1. Er-doped tetragonal (P42/nmc) HfO$_{2}$ with Er on 18.8% of cation sites and compensating vacancies on 4.69% of O sites, stress-free, one quasi-random Hf26Er6O61 cell: HSE06 on r²SCAN+rVV10 geometries (remark: not checked against measurements; the polar phase is strongly distorted; the tetragonal cell is distorted, and is tetragonal only on average; nearer to cubic than to tetragonal; 4f levels left out) E$_{HOMO}$ − E$_{HOMO}$(polar Pca2_1 phase), anion-aligned 0.05 eV, conduction band minimum relative to that of the polar Pca21 phase (aligned at the anions) 0.36 eV
2. non-polar orthorhombic (Pbcn) HfO$_{2}$ with W on 6.25% of the cation sites and charge-compensating vacancies on 3.12% of the cation sites, stress-free, one quasi-random Hf29W2O64 cell: HSE06 on r²SCAN+rVV10 geometries (remark: not checked against measurements) E$_{HOMO}$ − E$_{HOMO}$(polar Pca2_1 phase), anion-aligned -0.32 eV, conduction band minimum relative to that of the polar Pca21 phase (aligned at the anions) 0.26 eV
3. non-polar orthorhombic (Pbcn) HfO2 with W on 12.5% of the cation sites and compensating vacancies on 6.25% of the cation sites, stress-free, one quasi-random Hf26W4O64 cell: HSE06 on r²SCAN+rVV10 geometries (remark: not checked against measurements) E$_{HOMO}$ − E$_{HOMO}$(polar Pca2_1 phase), anion-aligned -0.26 eV, conduction band minimum relative to that of the polar Pca21 phase (aligned at the anions) 0.01 eV
4. antipolar orthorhombic (Pbca) ZrO2 with Ge on 3.12% of the cation sites and uncompensated vacancies on 3.12% of the O sites, stress-free, one quasi-random Zr31GeO62 cell: HSE06 on r²SCAN+rVV10 geometries (remark: not checked against measurements) E$_{HOMO}$ − E$_{HOMO}$(polar Pca2_1 phase), anion-aligned 0.53 eV, conduction band minimum relative to that of the polar Pca21 phase (aligned at the anions) -0.06 eV
5. cobalt-doped ZrO$_{2}$, antipolar orthorhombic phase (Pbca), 6.25% of cation sites doped, 3.12% of oxygen sites vacant as compensation, stress-free, one quasi-random Zr30Co2O62 cell: HSE06 on r²SCAN+rVV10 geometries (remark: not checked against measurements) E$_{HOMO}$ − E$_{HOMO}$(polar Pca2_1 phase), anion-aligned -0.12 eV, conduction band minimum relative to that of the polar Pca21 phase (aligned at the anions) -0.07 eV
6. monoclinic (P21/c) Hf0.5Zr0.5O2 with C on 6.25% of the cation sites, stress-free, one quasi-random Hf15Zr15C2O64 cell: HSE06 on r²SCAN+rVV10 geometries (remark: not checked against measurements) E$_{HOMO}$ − E$_{HOMO}$(polar Pca2_1 phase), anion-aligned -0.06 eV, conduction band minimum relative to that of the polar Pca21 phase (aligned at the anions) 0.09 eV
7. O-deficient, Mn-doped monoclinic HfO$_{2}$ (P21/c), 6.25% of cation sites holding Mn and 3.12% of O sites empty for charge neutrality, stress-free, one quasi-random Hf30Mn2O62 cell: HSE06 on r²SCAN+rVV10 geometries (remark: not checked against measurements) E$_{HOMO}$ − E$_{HOMO}$(polar Pca2_1 phase), anion-aligned 0.22 eV, conduction band minimum relative to that of the polar Pca21 phase (aligned at the anions) 0.00 eV
8. antimony-doped ZrO$_{2}$, antipolar orthorhombic phase (Pbca), 6.25% of cation sites doped, 1.56% of oxygen sites vacant as compensation, stress-free, one quasi-random Zr30Sb2O63 cell: HSE06 on r²SCAN+rVV10 geometries (remark: not checked against measurements) E$_{HOMO}$ − E$_{HOMO}$(polar Pca2_1 phase), anion-aligned 0.05 eV, conduction band minimum relative to that of the polar Pca21 phase (aligned at the anions) -0.13 eV
9. gadolinium and cerium co-doped monoclinic Hf$_{0.5}$Zr$_{0.5}$O$_{2}$ (P21/c) on 12.5% and 6.25% of cation sites respectively, with 3.12% of O sites vacant for charge compensation, stress-free, one quasi-random Hf13Zr13Gd4Ce2O62 cell: HSE06 on r²SCAN+rVV10 geometries (remark: not checked against measurements; the polar phase is strongly distorted; a more distorted form of the stress-free polar phase is lower; 4f levels left out) E$_{HOMO}$ − E$_{HOMO}$(polar Pca2_1 phase), anion-aligned -0.06 eV, conduction band minimum relative to that of the polar Pca21 phase (aligned at the anions) -0.50 eV
10. antipolar orthorhombic (Pbca) HfO2 with Sr on 3.12% of the cation sites and compensating vacancies on 1.56% of the O sites, stress-free, one quasi-random Hf31SrO63 cell: HSE06 on r²SCAN+rVV10 geometries (remark: not checked against measurements) E$_{HOMO}$ − E$_{HOMO}$(polar Pca2_1 phase), anion-aligned -0.08 eV, conduction band minimum relative to that of the polar Pca21 phase (aligned at the anions) 0.55 eV
11. tetragonal (P42/nmc) ZrO2 with Y on 6.25% of the cation sites, compensating vacancies on 1.56% of the O sites and uncompensated vacancies on 3.12% of the O sites, stress-free, one quasi-random Zr30Y2O61 cell: HSE06 on r²SCAN+rVV10 geometries (remark: not checked against measurements) E$_{HOMO}$ − E$_{HOMO}$(polar Pca2_1 phase), anion-aligned 0.04 eV, conduction band minimum relative to that of the polar Pca21 phase (aligned at the anions) 0.22 eV
12. O-deficient, Sr-doped monoclinic HfO$_{2}$ (P21/c), 9.38% of cation sites holding Sr and 4.69% of O sites empty for charge neutrality, stress-free, one quasi-random Hf29Sr3O61 cell: HSE06 on r²SCAN+rVV10 geometries (remark: not checked against measurements; the polar phase is strongly distorted) E$_{HOMO}$ − E$_{HOMO}$(polar Pca2_1 phase), anion-aligned -0.17 eV, conduction band minimum relative to that of the polar Pca21 phase (aligned at the anions) -0.43 eV
13. monoclinic (P21/c) HfO2 with Al on 12.5% of the cation sites, Ge on 6.25% of the cation sites and compensating vacancies on 3.12% of the O sites, stress-free, one quasi-random Hf26Al4Ge2O62 cell: HSE06 on r²SCAN+rVV10 geometries (remark: not checked against measurements; the polar phase is strongly distorted) E$_{HOMO}$ − E$_{HOMO}$(polar Pca2_1 phase), anion-aligned 0.14 eV, conduction band minimum relative to that of the polar Pca21 phase (aligned at the anions) -0.14 eV
14. P42/nmc-phase Hf$_{0.5}$Zr$_{0.5}$O$_{2}$ with 12.5% Nb cation substitution compensated by vacancies on 3.12% of the cation sites, stress-free, one quasi-random Zr14Hf13Nb4O64 cell: HSE06 on r²SCAN+rVV10 geometries (remark: not checked against measurements; the tetragonal cell is distorted, and is tetragonal only on average) E$_{HOMO}$ − E$_{HOMO}$(polar Pca2_1 phase), anion-aligned -0.07 eV, conduction band minimum relative to that of the polar Pca21 phase (aligned at the anions) 0.16 eV
15. tetragonal (P42/nmc) Hf0.5Zr0.5O2 with Ga on 3.12% of the cation sites and F on 1.56% of the anion sites, stress-free, one quasi-random Zr16Hf15GaO63F cell: HSE06 on r²SCAN+rVV10 geometries (remark: not checked against measurements) E$_{HOMO}$ − E$_{HOMO}$(polar Pca2_1 phase), anion-aligned -0.15 eV, conduction band minimum relative to that of the polar Pca21 phase (aligned at the anions) 0.17 eV
16. non-polar orthorhombic (Pbcn) Hf0.5Zr0.5O2 with Sb on 12.5% of the cation sites and compensating vacancies on 3.12% of the O sites, stress-free, one quasi-random Hf14Zr14Sb4O62 cell: HSE06 on r²SCAN+rVV10 geometries (remark: not checked against measurements) E$_{HOMO}$ − E$_{HOMO}$(polar Pca2_1 phase), anion-aligned 0.11 eV, conduction band minimum relative to that of the polar Pca21 phase (aligned at the anions) 0.00 eV
17. antipolar orthorhombic (Pbca) ZrO2 with Al on 6.25% of the cation sites, compensating vacancies on 1.56% of the O sites and uncompensated vacancies on 3.12% of the O sites, stress-free, one quasi-random Zr30Al2O61 cell: HSE06 on r²SCAN+rVV10 geometries (remark: not checked against measurements) E$_{HOMO}$ − E$_{HOMO}$(polar Pca2_1 phase), anion-aligned -0.19 eV, conduction band minimum relative to that of the polar Pca21 phase (aligned at the anions) 0.24 eV
18. tetragonal (P42/nmc) phase of Hf$_{0.5}$Zr$_{0.5}$O$_{2}$ with cation-site La on 6.25% of cation sites and anion-site F on 3.12% of anion sites, stress-free, one quasi-random Hf15Zr15La2O62F2 cell: HSE06 on r²SCAN+rVV10 geometries (remark: not checked against measurements) E$_{HOMO}$ − E$_{HOMO}$(polar Pca2_1 phase), anion-aligned -0.13 eV, conduction band minimum relative to that of the polar Pca21 phase (aligned at the anions) 0.11 eV
19. tetragonal (P42/nmc) HfO2 with Sm on 18.8% of the cation sites and compensating vacancies on 4.69% of the O sites, stress-free, one quasi-random Hf26Sm6O61 cell: HSE06 on r²SCAN+rVV10 geometries (remark: not checked against measurements; the polar phase is strongly distorted; the tetragonal cell is distorted, and is tetragonal only on average; nearer to cubic than to tetragonal; 4f levels left out) E$_{HOMO}$ − E$_{HOMO}$(polar Pca2_1 phase), anion-aligned 0.15 eV, conduction band minimum relative to that of the polar Pca21 phase (aligned at the anions) 0.41 eV
20. monoclinic (P21/c) Hf$_{0.5}$Zr$_{0.5}$O$_{2}$ where Nb occupies 6.25% of the cation sites and N occupies 3.12% of the anion sites, stress-free, one quasi-random Hf15Zr15Nb2O62N2 cell: HSE06 on r²SCAN+rVV10 geometries (remark: not checked against measurements) E$_{HOMO}$ − E$_{HOMO}$(polar Pca2_1 phase), anion-aligned -0.06 eV, conduction band minimum relative to that of the polar Pca21 phase (aligned at the anions) -0.13 eV
21. tetragonal (P42/nmc) Hf0.5Zr0.5O2 with Al on 12.5% of the cation sites and compensating vacancies on 3.12% of the O sites, stress-free, one quasi-random Hf14Zr14Al4O62 cell: HSE06 on r²SCAN+rVV10 geometries (remark: not checked against measurements; the polar phase is strongly distorted; a more distorted form of the stress-free polar phase is lower; the tetragonal cell is distorted, and is tetragonal only on average) E$_{HOMO}$ − E$_{HOMO}$(polar Pca2_1 phase), anion-aligned 0.04 eV, conduction band minimum relative to that of the polar Pca21 phase (aligned at the anions) 0.56 eV
22. monoclinic (P21/c) Hf0.5Zr0.5O2 with Cd on 6.25% of the cation sites and compensating vacancies on 3.12% of the O sites, stress-free, one quasi-random Hf15Zr15Cd2O62 cell: HSE06 on r²SCAN+rVV10 geometries (remark: not checked against measurements) E$_{HOMO}$ − E$_{HOMO}$(polar Pca2_1 phase), anion-aligned -0.12 eV, conduction band minimum relative to that of the polar Pca21 phase (aligned at the anions) 0.28 eV
23. tetragonal (P42/nmc) phase of HfO$_{2}$ with cation-site V on 3.12% of cation sites and anion-site N on 1.56% of anion sites, stress-free, one quasi-random Hf31VO63N cell: HSE06 on r²SCAN+rVV10 geometries (remark: not checked against measurements; the tetragonal cell is distorted, and is tetragonal only on average) E$_{HOMO}$ − E$_{HOMO}$(polar Pca2_1 phase), anion-aligned 0.09 eV, conduction band minimum relative to that of the polar Pca21 phase (aligned at the anions) 0.43 eV
24. Te-doped Pbcn HfO$_{2}$ (6.25 cat.% Te), stress-free, one quasi-random Hf30Te2O64 cell: HSE06 on r²SCAN+rVV10 geometries (remark: not checked against measurements) E$_{HOMO}$ − E$_{HOMO}$(polar Pca2_1 phase), anion-aligned 0.21 eV, conduction band minimum relative to that of the polar Pca21 phase (aligned at the anions) 0.01 eV
25. monoclinic (P21/c) HfO2 with La on 6.25% of the cation sites, Y on 6.25% of the cation sites and compensating vacancies on 3.12% of the O sites, stress-free, one quasi-random Hf28La2Y2O62 cell: HSE06 on r²SCAN+rVV10 geometries (remark: not checked against measurements) E$_{HOMO}$ − E$_{HOMO}$(polar Pca2_1 phase), anion-aligned 0.00 eV, conduction band minimum relative to that of the polar Pca21 phase (aligned at the anions) -0.45 eV
26. t-phase (P42/nmc) Hf$_{0.5}$Zr$_{0.5}$O$_{2}$ with Y and Ti dopants on 6.25% and 3.12% of the cation sites and compensating vacancies on 1.56% of the O sublattice, stress-free, one quasi-random Zr15Hf14Y2TiO63 cell: HSE06 on r²SCAN+rVV10 geometries (remark: not checked against measurements) E$_{HOMO}$ − E$_{HOMO}$(polar Pca2_1 phase), anion-aligned -0.13 eV, conduction band minimum relative to that of the polar Pca21 phase (aligned at the anions) 0.81 eV
27. non-polar orthorhombic (Pbcn) HfO2 with Y on 12.5% of the cation sites and F on 6.25% of the anion sites, stress-free, one quasi-random Hf28Y4O60F4 cell: HSE06 on r²SCAN+rVV10 geometries (remark: not checked against measurements) E$_{HOMO}$ − E$_{HOMO}$(polar Pca2_1 phase), anion-aligned -0.33 eV, conduction band minimum relative to that of the polar Pca21 phase (aligned at the anions) 0.30 eV
28. aluminum-doped HfO$_{2}$, antipolar orthorhombic phase (Pbca), 12.5% of cation sites doped, 3.12% of oxygen sites vacant as compensation, stress-free, one quasi-random Hf28Al4O62 cell: HSE06 on r²SCAN+rVV10 geometries (remark: not checked against measurements; a more distorted form of the stress-free polar phase is lower) E$_{HOMO}$ − E$_{HOMO}$(polar Pca2_1 phase), anion-aligned 0.05 eV, conduction band minimum relative to that of the polar Pca21 phase (aligned at the anions) 0.06 eV
29. erbium-doped Hf$_{0.5}$Zr$_{0.5}$O$_{2}$, antipolar orthorhombic phase (Pbca), 18.8% of cation sites doped, 4.69% of oxygen sites vacant as compensation, stress-free, one quasi-random Hf13Zr13Er6O61 cell: HSE06 on r²SCAN+rVV10 geometries (remark: not checked against measurements; the polar phase is strongly distorted; a more distorted form of the stress-free polar phase is lower; the antipolar phase is strongly distorted; a more distorted form of the stress-free antipolar phase is lower; 4f levels left out) E$_{HOMO}$ − E$_{HOMO}$(polar Pca2_1 phase), anion-aligned 0.09 eV, conduction band minimum relative to that of the polar Pca21 phase (aligned at the anions) 0.09 eV
30. magnesium-doped ZrO$_{2}$, antipolar orthorhombic phase (Pbca), 6.25% of cation sites doped, 3.12% of oxygen sites vacant as compensation, stress-free, one quasi-random Zr30Mg2O62 cell: HSE06 on r²SCAN+rVV10 geometries (remark: not checked against measurements) E$_{HOMO}$ − E$_{HOMO}$(polar Pca2_1 phase), anion-aligned -0.13 eV, conduction band minimum relative to that of the polar Pca21 phase (aligned at the anions) -0.12 eV
31. antipolar orthorhombic (Pbca) ZrO2 with La on 12.5% of the cation sites and compensating vacancies on 3.12% of the O sites, with the dopants filling adjacent cation planes in turn, normal to the polar phase's a axis, stress-free, Zr28La4O62 cell: HSE06 on r²SCAN+rVV10 geometries (remark: not checked against measurements; a more distorted form of the stress-free polar phase is lower) E$_{HOMO}$ − E$_{HOMO}$(polar Pca2_1 phase), anion-aligned -0.08 eV, conduction band minimum relative to that of the polar Pca21 phase (aligned at the anions) -0.10 eV
32. lanthanum and tantalum co-doped ZrO$_{2}$, antipolar orthorhombic phase (Pbca), at 12.5% and 12.5% of cation sites, respectively, stress-free, one quasi-random Zr24La4Ta4O64 cell: HSE06 on r²SCAN+rVV10 geometries (remark: not checked against measurements; the polar phase is strongly distorted) E$_{HOMO}$ − E$_{HOMO}$(polar Pca2_1 phase), anion-aligned 0.15 eV, conduction band minimum relative to that of the polar Pca21 phase (aligned at the anions) -0.30 eV